Simulation summary

Calculations on the (114) face of D022 Pd3Nb (I4/mmm) with r2SCAN yield a surface energy of 2.19 J/m2. Calculations on PtLi2Sb (F-43m) (face: (1 0 0), rich: Sb) with r²SCAN+rVV10 yield a surface formation energy of the most stable termination of the (100) facet at the upper limit of the antimony chemical potential of 0.72 J/m2 and a work function Φ of the lowest-energy (100) surface termination at the Sb-rich limit of 3.99 eV. With r2SCAN, we obtain for Co2Ni7 (P-31m) a root-mean-square Fermi speed ⟨v_F²⟩^(1/2) of 4.09 10⁵ m/s, a plasma energy along the a direction of 6.48 eV, a plasma frequency along the b axis of 6.48 eV and an unscreened plasma frequency along c of 6.00 eV. With r2SCAN, we obtain for the (001) face of Mo4TaSi3 (I4/mcm) a surface energy of 2.30 J/m2. Calculations on the (001) face of Sc5Sb4S (I4/mmm) with the study of adsorption in BEEF-vdW (on RPBE's structures) yield a standard deviation of the oxygen adsorption energy over the BEEF-vdW ensemble of 0.33 eV. Calculations on In2SrAs2 (P6_3/mmc) with the study of doping limits (r²SCAN, against HSE06's band edges) yield an n-type dopability limit below the conduction-band minimum (CBM) of -0.61 eV, a p-type doping limit relative to the valence band maximum of -1.11 eV and a higher of the two doping limits, each measured into the gap from its band edge of -0.61 eV. With r²SCAN+rVV10, with faces that a learned potential relaxed and DFT didn't, we obtain for Ta4Ni3 (P6/mmm) a formation energy of a 5 nm nanoparticle from MLIP-relaxed slabs (no DFT relaxation) of 0.104 eV/atom. Calculations on the (011) surface of AgBi3 (Imm2) with r²SCAN+D4 yield a surface energy of 0.41 J/m2.